Computed values

Mo1 Te4 W1 (space group P2$_{1}$/m) | LAK (remark: doubtful: it includes the strain energy of another functional's geometry) | formation enthalpy 0.0 eV/atom
O4 Pb1 Sn3 (space group Cm) | LDA (remark: doubtful: it includes the strain energy of another functional's geometry) | formation enthalpy -1.4 eV/atom
RuRh2Co3 (space group P3m1) | LAK (remark: doubtful: it includes the strain energy of another functional's geometry) | formation enthalpy 0.1 eV/atom
Al1 O4 Ta1 (space group I4$_{1}$/a) | MACE-MPA-0 (machine-learned potential) | formation enthalpy -3.0 eV/atom